DFT results

Crystal  Symmetry  Functional  Average distance from the Pb site to its 2 nearest neighbors [angstrom]
monoclinic SnPbO₂  Cm  rev-vdW-DF2  2.310